| formula | system | functional | remark | site-averaged initial-state O 1s CLBE shift relative to the same sites without the defect [eV] |
|---|---|---|---|---|
| low-density non-crystalline InGaZnO4 (mass density 5.53 g/cm³) | 10 non-hydroxyl O atoms (those within 4 Å of the defect) at interstitial H (charge -1; as a hydroxyl; nearest metals Ga at 2.4 Å, Zn at 2.5 Å, In at 3.1 Å, Ga at 3.4 Å and Zn at 3.6 Å) | r²SCAN | not checked against measurements; a learned potential made the glass; metals trap two of the electrons, and in HSE06 such forms are almost never as stable as charge +1; includes a lasting rearrangement of the glass; without the cell's charged background, about 0.2 eV higher per unit of positive charge | 0.07 |